DFT results

Within r2SCAN meta-GGA, NiAuBi₂ [P-3m1] is found to have a L* of 85, an a* coordinate in CIELAB color space of 0.00, a CIE 1976 b* coordinate of -2 and a CIELAB chroma C* of 2. Within r2SCAN+rVV10, HgGa₂TeSe₃ [P1] is found to have an EFG V_zz (Te) of -23.8 ×10²¹ V/m² and a Te quadrupolar asymmetry parameter η_Q of 0.40. Sr₄Ca₄Mn₇FeO₂₄ [Cm] was studied in r2SCAN+U, where its mean atoms-in-molecules (AIM) basin volume for Sr equals 14.3 Å^3, its mean atoms-in-molecules (AIM) basin volume for Ca equals 11.3 Å^3, its mean atoms-in-molecules (AIM) basin volume for Mn equals 6.5 Å^3, its mean atoms-in-molecules (AIM) basin volume for Fe equals 6.5 Å^3 and its mean atoms-in-molecules (AIM) basin volume for O equals 11.4 Å^3. Within r2SCAN+rVV10, K₈I₃Br₄Cl [R-3m] is found to have an average partial charge on potassium by Bader partitioning of 0.83 e, an average partial charge on iodine by Bader partitioning of -0.81 e, an average partial charge on bromine by Bader partitioning of -0.84 e and an average partial charge on chlorine by Bader partitioning of -0.88 e. CaNi₄Si₂ [I4/mcm] was studied in r2SCAN meta-GGA, where its Im ε_inter at ħω = 0.5 eV equals 56, its Im ε_inter at ħω = 0.75 eV equals 48, its Im ε_inter at ħω = 1 eV equals 31, its Im ε_inter at ħω = 1.25 eV equals 22, its Im ε_inter at ħω = 1.5 eV equals 19 and its Im ε_inter at ħω = 2 eV equals 9.8. SrGaPaO5 [C2/c] was studied in r2SCAN shifted to the HSE06 gap+SOC, where its threshold energy for direct absorption of 1 per micrometer equals 5.42 eV, its computed absorption edge offset above E_g equals 0.30 eV, its threshold energy for direct absorption of 10 per micrometer equals 6.13 eV, its direct absorption coefficient at 589 nm equals 0.00 per μm and its ideal PCE at 0.5 μm absorber thickness (direct transitions only) equals 0.0 %. CsAg₃Ca₄F₁₂ [Im-3] was studied in r2SCAN meta-GGA, where its conduction-band effective mass equals 0.63 m0. Within r2SCAN meta-GGA, Zr₂TaMn [P4mm] is found to have a mean atoms-in-molecules (AIM) basin volume for Zr of 18.6 Å^3, a mean atoms-in-molecules (AIM) basin volume for Ta of 19.6 Å^3 and a mean atoms-in-molecules (AIM) basin volume for Mn of 16.6 Å^3.